| crystal | symmetry | system | method | remark | result |
|---|---|---|---|---|---|
| Mg2Pd5Au5 | C2/m | neutral Mg monovacancy, pure-element reservoirs, 36-atom supercell | HSE06 | doubtful: it includes the strain energy of another functional's geometry | energy of formation 3.0 eV |
| Lu2Zr2O7 | C2/m | - | PBEsol | - | formation energy -3.4 eV atom⁻¹ |
| Sn3P4 | R-3m | neutral P monovacancy (site 2 of 2), 28-atom host supercell | HSE06 | - | density of states within about 0.4 eV of the Fermi energy 0.219 states/eV per atom |
| Sc4Pd2AuAg | R-3m | neutral Sc antisite on the Ag site, 32-atom host supercell | r2SCAN | - | density of states within about 0.4 eV of the Fermi energy 0.787 states/eV per atom |